At the DFT (PBEsol) level, BaBi2Cu2La (space group P-3m1, No. 164) shows a DOS within ~0.2 eV of E_F of 0.540 states/eV per atom, a shear modulus (VRH average) of 30.68 GPa, a polycrystalline Young's modulus (Hill) of 77.68 GPa, an elastic modulus C11 of 109.1 GPa, an elastic modulus C12 of 40.09 GPa and an elastic modulus C13 of 36.33 GPa.

At the DFT-LDA level, Si2CGe (space group Pmm2) (-1.5% uniaxial strain along [010]) shows a DOS within ~0.2 eV of E_F of 0.148 states/eV per atom.

At the DFT (r2SCAN) level, Cu2Hf (space group P6/mmm, No. 191) (+2.25% (0001) biaxial strain) shows a DOS within ~0.2 eV of E_F of 0.499 states/eV per atom, an average electron speed at the Fermi level of 4.563 10⁵ m/s and an average in-plane stress (tensile positive) of 4.995 GPa.

According to MVS, BaCaFeO5Sr (space group Imm2, No. 44) (at 4 GPa) has a DOS within ~0.2 eV of E_F of 0.284 states/eV per atom, a spin polarization near E_F of 99.85 % and a highest spin moment of any atom of 3.447 μB.

According to hybrid DFT (HSE06), rock-salt ZrN (space group Fm-3m) (-2.4% biaxial strain in the (111) plane, other dimensions held) has a DOS within ~0.2 eV of E_F of 0.265 states/eV per atom, an average electron speed at the Fermi level of 12.13 10⁵ m/s, a strain energy of 27.53 meV per atom and an average in-plane stress (tensile positive) of -16.57 GPa.

According to BLYP, Y2In2Se (space group R-3m) has a DOS within ~0.2 eV of E_F of 0.254 states/eV per atom.

According to hybrid DFT (HSE06), AlB2-type TaB2 (space group P6/mmm) has a DOS within ~0.2 eV of E_F of 0.277 states/eV per atom and an average electron speed at the Fermi level of 10.43 10⁵ m/s.

At the DFT (PBEsol) level, NbNi2Zr2 (space group Immm, No. 71) shows a DOS within ~0.2 eV of E_F of 1.175 states/eV per atom, a shear modulus (VRH average) of 27.25 GPa, a polycrystalline Young's modulus (Hill) of 77.20 GPa, a Hill-averaged Poisson ratio of 0.416, a polycrystalline longitudinal sound velocity of 4.950 km s⁻¹ and a polycrystalline shear wave velocity of 1.873 km s⁻¹.

At the rSCAN level, Be2Pb3S5 (space group R-3m, No. 166) shows a DOS within ~0.2 eV of E_F of 0.067 states/eV per atom.

According to DFT (r2SCAN), BiSbSc2 (space group P63/mmc, No. 194) has a DOS within ~0.2 eV of E_F of 0.185 states/eV per atom.

At the LDA (VWN) level, AlSiW6 (space group Pm-3, No. 200) shows a DOS within ~0.2 eV of E_F of 0.447 states/eV per atom.

At the hybrid DFT (HSE06) level, alpha-CTa2 (+1.6% (11-20) biaxial strain) shows a DOS within ~0.2 eV of E_F of 0.199 states/eV per atom, a strain energy of 11.14 meV per atom and an average in-plane stress (tensile positive) of 8.195 GPa.

At the TASK level, CdKNaSn (space group F-43m, No. 216) shows a DOS within ~0.2 eV of E_F of 0.012 states/eV per atom.

According to DFT (r2SCAN), Hf2InN (space group R3m) has a DOS within ~0.2 eV of E_F of 0.356 states/eV per atom and an average electron speed at the Fermi level of 5.053 10⁵ m/s.

According to DFT (r2SCAN), Hf2S (space group P63/mmc) (-0.75% biaxial strain in the (0001) plane) (remark: doubtful) has a DOS within ~0.2 eV of E_F of 0.448 states/eV per atom.

According to hybrid DFT (HSE06), C3SiTiV (space group P3m1, No. 156) has a DOS within ~0.2 eV of E_F of 0.256 states/eV per atom.

At the hybrid DFT (HSE06) level, AlCoPt2 (space group P4/mmm, No. 123) shows a DOS within ~0.2 eV of E_F of 0.313 states/eV per atom, a spin polarization near E_F of -47.33 %, a shear modulus (VRH average) of 77.50 GPa, a polycrystalline Young's modulus (Hill) of 206.0 GPa, an elastic modulus C11 of 265.6 GPa and an elastic modulus C12 of 170.6 GPa.

At the hybrid DFT (HSE06) level, delafossite PdCoO2 (space group R-3m) (at 5 GPa) shows a DOS within ~0.2 eV of E_F of 0.076 states/eV per atom.

At the DFT (PBEsol) level, InMg5Pd (space group P4/mmm, No. 123) shows a DOS within ~0.2 eV of E_F of 0.337 states/eV per atom.

According to DFT-LDA, Al2InLaPt2 (space group P-3m1, No. 164) has a DOS within ~0.2 eV of E_F of 0.502 states/eV per atom.

According to DFT (PBEsol), Au2NSr4 (space group I4/mmm, No. 139) has a DOS within ~0.2 eV of E_F of 0.466 states/eV per atom, a shear modulus (VRH average) of 17.83 GPa, a polycrystalline Young's modulus (Hill) of 46.60 GPa, an elastic modulus C11 of 77.83 GPa, an elastic modulus C12 of 13.00 GPa and an elastic modulus C13 of 27.75 GPa.

According to MS-B86bl, LaPRh (space group I41md, No. 109) has a DOS within ~0.2 eV of E_F of 0.536 states/eV per atom.

At the r2SCAN+rVV10 level, ordered Ta0.2Nb0.8 (space group R-3m, No. 166) shows a DOS within ~0.2 eV of E_F of 1.335 states/eV per atom.

At the DFT (r2SCAN) level, RhTi2V (space group P4/mmm, No. 123) shows a DOS within ~0.2 eV of E_F of 0.940 states/eV per atom and an average electron speed at the Fermi level of 3.458 10⁵ m/s.